We ran rev-vdW-DF2 on Al(CH3CH(CH2)CH3)2(acac) adsorbed on Al/Cu-terminated θ-CuAl2(101) (acac: acetylacetonate) and found that its shortest bond from adsorbate C to surface Cu is 2.08 Å, its shortest bond from adsorbate C to surface Al is 2.55 Å, its shortest bond from adsorbate O to surface Al is 1.84 Å, its longest Al-C bond length within the adsorbate is 1.99 Å, its longest C-C bond length within the adsorbate is 1.54 Å and its longest Al-O bond length within the adsorbate is 1.95 Å.
We ran r2SCAN+rVV10 on CH<sub>4</sub> on clean Cu(110) (coverage 0.93 per nm², intact) and found that its shortest bond from adsorbate C to surface Cu is 2.78 Å and its largest change in C-H bond length on adsorption is 0.008 Å.